Simulation summary

MS-PBEl run on Ga4N3As [P3m1] finished: DOS near E_F (about ±0.2 eV) = 0.100 states/eV per atom
MS-B86bl run on Ir5Si [Cmmm], same cell size and shape as Co5Si finished: DOS near E_F (about ±0.2 eV) = 0.509 states/eV per atom
DFT-HSE06 run on Mg3Ir2RhIn3 [P-62m] finished: DOS near E_F (about ±0.2 eV) = 0.366 states/eV per atom
DFT (LDA) run on NbTaAl [Imma] finished: DOS near E_F (about ±0.2 eV) = 0.748 states/eV per atom
DFT-PBEsol run on ordered Ta0.5Nb0.5Pd [P4mm] finished: DOS near E_F (about ±0.2 eV) = 0.689 states/eV per atom, average Fermi velocity = 3.938 10⁵ m/s, polycrystalline shear modulus in the Voigt-Reuss-Hill approximation = 47.34 GPa, E_VRH = 132.4 GPa, elastic stiffness constant C11 = 248.9 GPa, elastic stiffness constant C12 = 241.7 GPa
DFT-r2SCAN run on TiTaMo4 [Cmmm] finished: DOS near E_F (about ±0.2 eV) = 0.555 states/eV per atom, direction-averaged ω_p = 6.418 eV, ρ_0λ averaged over transport directions = 8.579 10⁻¹⁶ Ω m²
DFT-r2SCAN run on Hf2TiAl [Fm-3m] finished: DOS near E_F (about ±0.2 eV) = 0.792 states/eV per atom, average Fermi velocity = 3.235 10⁵ m/s, spin polarization P close to the Fermi level = -42.10 %, highest spin magnetic moment among all atomic sites = 1.701 μ_B
DFT-r2SCAN run on Ti2RuZn [P4/mmm], -1% uniaxial strain along [001] finished: DOS near E_F (about ±0.2 eV) = 0.394 states/eV per atom, average Fermi velocity = 3.397 10⁵ m/s, E_strained − E_unstrained = 0.582 meV atom⁻¹, longitudinal stress in uniaxial tension (+) or compression (−) = -1.339 GPa
r2SCAN+rVV10 run on HfMoS3Te [P3m1], under biaxial strain of -0.8% in the (0001) plane finished: DOS near E_F (about ±0.2 eV) = 0.292 states/eV per atom, E_strained − E_unstrained = 1.854 meV atom⁻¹, direction-averaged in-plane stress σ_ip (positive for tension) = -1.743 GPa
DFT-r2SCAN run on BaAl [I4/mmm] finished: DOS near E_F (about ±0.2 eV) = 0.853 states/eV per atom
DFT-HSE06 run on Al4NP2Bi [P-4m2] finished: DOS near E_F (about ±0.2 eV) = 0.033 states/eV per atom, polycrystalline shear modulus in the Voigt-Reuss-Hill approximation = 44.46 GPa, E_VRH = 114.5 GPa, elastic stiffness constant C11 = 162.9 GPa, elastic stiffness constant C12 = 58.67 GPa, elastic stiffness constant C13 = 65.89 GPa
BLYP run on CaCd2GeSi [I4mm], same cell size and shape as CaAg2GeSi finished: DOS near E_F (about ±0.2 eV) = 0.371 states/eV per atom